DFT results

transition-state theory on r²SCAN-D4//PBE0-D3(BJ) predicts that the gas-phase reaction Ir(Me-amd)3 + H2O → Ir(OH)(Me-amd)2 + HMe-amd (Me-amd: N,N'-dimethylacetamidinato) (remark: not checked against measurements; the saddle lies below the separated products; the barrier from the reactants' complex may be much higher) has a log10(k_obs/s⁻¹) under pseudo-first-order conditions, 100 Pa co-reactant, 200 °C of -3.9, a log10(k_obs/s⁻¹) under pseudo-first-order conditions, 100 Pa co-reactant, 300 °C of -2.9 and a log10(k_obs/s⁻¹) under pseudo-first-order conditions, 100 Pa co-reactant, 400 °C of -2.1.
LAK ΔSCF on r²SCAN geometries gives an O atom (neighbours In at 2.08 Å (which has 5 O), In at 2.09 Å (5 O), Zn at 2.18 Å (5 O), In at 2.38 Å (5 O); 1.88 Å from the defect) at an O vacancy (charge +2; the missing O was bonded to 2 In and 1 Zn; nearest metals Zn at 2.3 Å, In at 2.3 Å, In at 2.5 Å, Zn at 3.0 Å and Zn at 3.1 Å) in amorphous ternary oxide containing indium and zinc in a mole ratio of 5 to 1 (remark: not checked against measurements; a learned potential made the glass; without the cell's charged background, about 0.2 eV higher per unit of positive charge) an O 1s core-level binding energy shift relative to the O average in the defect-free film of 0.64 eV.